rev-vdW-DF2 run on reaction Rh(acac)(cod)* → Rh(cyclo[CH2CH2CHCHCH2CHCHCH])(acac)* + H* on Rh(111) precovered with 10.2 H per nm², 1.57 nm² cell, acac: acetylacetonate, cod: 1,5-cyclooctadiene (remark: this method missed its lab check on clean surfaces' barriers; any barrier to entering the layer is left out) finished: energy of the transition state relative to the gas-phase reactant = -1.42 eV